Calculated properties

In2Al3As3P2 in R3m, -1% biaxial strain in the (0001) plane
functional: PBEsol
energy relative to the unstrained cell: 2.268 meV/atom
mean in-plane stress, positive in tension: -1.544 GPa

trigonal SnAuAs in P3m1, #156
functional: r2SCAN
volume: 21.8 Å³ per atom

orthorhombic ordered HfIn0.5Ga0.5 in Amm2, #38
functional: N12
calculated band gap: 0.00 eV

Sr3Sb2O8 in R-3m
functional: r2SCAN
density: 5.139 g/cm³
mean distance to the nearest neighbour: 2.003 Å
lattice constant a: 5.928 Å
lattice constant c: 20.21 Å
mean distance from the Sb site to its 4 nearest neighbours: 1.873 Å